Simulation summary

At the LAK on r²SCAN geometries level, an O atom (bonded to 3 Ga; 2.39 Å from the defect) at interstitial H (charge -1; as H on metal; nearest metals Ga at 1.6 Å, Ga at 1.9 Å, Ga at 2.6 Å, Ga at 2.9 Å and Ga at 3.0 Å) in amorphous In-Ga-O with In:Ga = 1:5 (remark: such values missed their lab check; a learned potential made the glass; usually not the lowest form at this charge) shows a ¹⁷O C_Q of 4.57 MHz.